rev-vdW-DF2 predicts that NbPt4S6Se4 (P3m1) has a volume per atom of 19.7 Å³ per atom. DFT (PBEsol) gives Sr2Ti2P2OF2 (I4/mmm) a volume per atom of 16.6 Å³ per atom. SevenNet-0 (machine-learned potential) gives TiMo2TaSi4 (Pmm2) (+2.4% biaxial strain in the (100) plane) a volume per atom of 15.6 Å³ per atom. r2SCAN meta-GGA gives TaPd7 (#225) a volume per atom of 15.1 Å³ per atom. r2SCAN meta-GGA gives Pt2Pd3Si4 (#156) (external pressure of 10 GPa) a volume per atom of 15.1 Å³ per atom. PET-OMat-S (machine-learned potential) gives ScTlSe2 (#166) a volume per atom of 26.6 Å³ per atom. DFT (PBEsol) gives TaAl8 (#139) a volume per atom of 16.1 Å³ per atom. HSE06 hybrid DFT gives Mg5Zn (#38) a volume per atom of 21.3 Å³ per atom.